* SiH3SiH on Si-terminated RhSi(011) (MnP prototype, axes b < a < c): RPBE//rev-vdW-DF2 (remark: the same calculation in rev-vdW-DF2 missed its lab check; some starts fell apart, so it may be short-lived) formation energy (reference species: SiH4(g), H2(g)) -0.54 eV
* polar orthorhombic HfO2 (space group Pca2_1) with 3.12% of the cations replaced by Sc and 1.56% of the anions replaced by F, zero stress, single Hf31ScO63F SQS cell, homogeneous polarization switching with polar and spacer layers interchanged: r2SCAN+rVV10 average relative displacement of anions and cations on polarization reversal 0.566 Å, path-averaged Z* per anion -1.93 e